First-principles data

A surface Co atom (bonded to 9 Co, and to 2 C of the adsorbate; 0.2 Å above the adsorbate-free surface's top heavy atom) beside reacted AlEt3 (split into C4H10Al (on Co) and C2H5 (on Co)) on uncovered (0001) face of cobalt (coverage 1.19 per nm²) was studied in PBEsol ΔSCF on r2SCAN+rVV10 geometries (remark: its lab check passed, but had no case like this; other products may be lower; about the mean of a spin-split line), where its core-level Co 2p3/2 binding-energy shift (relative to the substrate's own line) equals -0.14 eV.